We ran r²SCAN molecular dynamics on a struck N lattice atom in boron nitride (space group #216) (primary knock-on atom with 4 bonds to B, initial kinetic energy 29.7 eV, directed along [0.17 -1 0.01], 48° from head-on with a bonded neighbor, aimed 0.6 Å wide of the N atom 3.6 Å ahead, one 184-atom simulation at 0 K) and found that its number of surviving B vacancies is 0.00, its number of surviving N vacancies is 1, its number of surviving interstitials, off-site atoms and antisites is 2, its number of same-species replacements is 0.00 and its distance between the initial and final positions of the primary knock-on atom (PKA) is 3.0 Å.